Computed values

## tetragonal Cu2BeI4(101) surface (I-42m), 5.3 Å slab
WC results
ionization energy: 5.36 eV

## orthorhombic ordered In0.5Ga0.5S0.5Se0.5(110) surface (Pmn21), 11.8 Å slab
HSE results
remark: doubtful: the cells may differ in a second way, such as a distortion that only some of them made, so their differences needn't come from the stated change
ionization energy: 5.84 eV

## ZrPd2O6 (P-31m), (11-20) surface, 5.1 Å film
r²SCAN results
ionization energy: 7.06 eV

## CrI3, Ti(Cr) center in a sheet, 1 of 8 replaced
BLYP results
ionization energy: 4.86 eV

## rhombohedral SiSbTe3 (R-3), nanosheet, 1L
r2SCAN+rVV10 results
ionization energy: 5.13 eV

## Cs2PbCl6 (P-3m1), (10-10) surface, 18.9 Å film
N12 results
ionization energy: 6.36 eV

## AgEuSeF, slab cut parallel to the (101) plane, ~11 Å thick
HSE results
ionization energy: 4.77 eV

## monoclinic PdP2S6 (C2), nanosheet, 2 ML
v2-sregTM results
ionization energy: 6.27 eV

## orthorhombic ordered Sc0.5In0.5N(010) surface (Pmc21), 12.2 Å slab
TASK results
ionization energy: 5.12 eV

## monoclinic Pb6S5Te(110) surface (P2/m), 7.3 Å slab
r²SCAN results
ionization energy: 5.29 eV

## CaTlSbCl6 (P312), (11-20) surface, 10.5 Å film
HSE results
ionization energy: 7.26 eV

## orthorhombic BiAsSe(110) surface (Pnma), 3.5 Å slab
GGA-PBEsol results
ionization energy: 5.05 eV

## B2NP (Pmc21), (110) surface, 7.5 Å film
r²SCAN results
ionization energy: 5.41 eV

## ordered InSe0.75S0.25, nanosheet
HSE03 results
remark: doubtful
ionization energy: 6.40 eV

## trigonal TlPbCsBr6(11-20) surface (P312), 15.1 Å slab
r²SCAN results
ionization energy: 6.92 eV

## triclinic GaSe2 (P-1), nanosheet, 4 ML
TPSS results
ionization energy: 4.68 eV